When BaP2 [P2_1/c] (at T = 300 K) is calculated with r2SCAN+rVV10, the frequency below which phonons contribute 50% of κL in 100 nm grains is 40 1/cm and the frequency below which phonons contribute 90% of κL in 100 nm grains is 97 1/cm.
When Ga2CrSbO8 [Cmmm] (at T = 300 K) is calculated with r2SCAN+U, the frequency below which phonons contribute 50% of κL in 100 nm grains is 135 1/cm and the frequency below which phonons contribute 90% of κL in 100 nm grains is 272 1/cm.
We ran r²SCAN on Ba2BiAlO6 [Fm-3m] (at T = 600 K) and found that its frequency below which phonons contribute 50% of κL in 100 nm grains is 85 1/cm and its frequency below which phonons contribute 90% of κL in 100 nm grains is 318 1/cm.
We ran r²SCAN on BiRuO4 [C2/c] (at 600 K) and found that its frequency below which phonons contribute 50% of κL in 100 nm grains is 73 1/cm and its frequency below which phonons contribute 90% of κL in 100 nm grains is 318 1/cm.
When Cr2VO5 [I41/amd] (at 300 K) is calculated with r2SCAN+U, the frequency below which phonons contribute 50% of κL in 100 nm grains is 129 1/cm and the frequency below which phonons contribute 90% of κL in 100 nm grains is 308 1/cm.
We ran r²SCAN on LiGeTaO5 [P2_1/c] (at T = 300 K) and found that its frequency below which phonons contribute 50% of κL in 100 nm grains is 75 1/cm and its frequency below which phonons contribute 90% of κL in 100 nm grains is 192 1/cm.
We ran r²SCAN on Nd2MoO6 [I41/acd] (at 600 K) and found that its frequency below which phonons contribute 50% of κL in 100 nm grains is 104 1/cm and its frequency below which phonons contribute 90% of κL in 100 nm grains is 517 1/cm.
We ran r²SCAN on TiGeO4 [I-4m2] (at T = 300 K) and found that its frequency below which phonons contribute 50% of κL in 100 nm grains is 141 1/cm and its frequency below which phonons contribute 90% of κL in 100 nm grains is 338 1/cm.